| Crystal | Case | Theory | min. W-C distance (centre to ligand) [Å] | Longest centre–ligand distance r_max(W–C) [Å] | Distance between the tungsten and sulfur atoms [Å] | Smallest angle subtended at tungsten by two bonded carbon atoms [°] | Largest ∠C–W–C [°] | θ_min(C–W–S) [°] |
|---|---|---|---|---|---|---|---|---|
| gaseous W(CO)5(SMe2)⁺ | doublet, cation of: pentacarbonyl(dimethyl sulfide)tungsten | ωB97X-D3(BJ) | 2.070 | 2.129 | 2.470 | 89 | 179 | 89 |